Computed values

| Formula | System | Functional | Ionization potential [eV] |
|---|---|---|---|
| alpha-V₂O₅ | ultrathin sheet, 1-layer | r²SCAN+rVV10 | 9.17 |